{"compound": "pristine TiN(100)", "system": "bis(N,N'-diisopropylacetamidinato)manganese adsorbed on a full inhibitor layer of aniline (bound by aniline → C6H6N* + ½ H2; 4.5 per nm²), surface cell area 1.78 nm², p = 10 Pa", "method": "transition-state theory on r2SCAN+rVV10", "remark": "not checked against measurements; with estimated vibrations", "log10 of the equilibrium fractional coverage by the intact molecule, ignoring reactions (250 °C)": -10.8}
{"compound": "amorphous HfO2 with 6.7 OH per nm²", "system": "tetrakis(dimethylamido)hafnium adsorbed on a full inhibitor layer of FC6H4NH2 (bound by FC6H4NH2 + OH* → C6H5NF* + H2O; 3.3 per nm²), 1.19 nm² cell, gas at 10 Pa", "method": "transition-state theory on r2SCAN+rVV10", "remark": "not checked against measurements; one patch of a glass that a learned potential made; with estimated vibrations", "log10 of the equilibrium fractional coverage by the intact molecule, ignoring reactions (250 °C)": -7.8}
{"compound": "clean (111) surface of copper", "system": "tris(dimethylamino)silane adsorbed on a full inhibitor layer of aniline (bound by aniline → C6H6N* + ½ H2; 5.4 per nm²), surface cell area 1.48 nm², p = 10 Pa", "method": "transition-state theory on optB88-vdW//r2SCAN+rVV10", "remark": "not checked against measurements; with estimated vibrations", "log10 of the equilibrium fractional coverage by the intact molecule, ignoring reactions (250 °C)": -9.2}
{"compound": "amorphous SiO2 with 4.1 OH/nm²", "system": "H2O adsorbed on a full inhibitor layer of butyl(dimethylamino)dimethylsilane (bound by SiMe2(nBu)(NMe2) + H* → SiC6H15* + C2H7N; 2.1 per nm²), surface cell area 1.45 nm², p = 10 Pa", "method": "transition-state theory on rev-vdW-DF2//r2SCAN+rVV10", "remark": "r2SCAN+rVV10 missed its lab check on layers' densities and losses; one patch of a glass that a learned potential made; the slab has a lower form", "log10 of the equilibrium fractional coverage by the intact molecule, ignoring reactions (250 °C)": -8.8}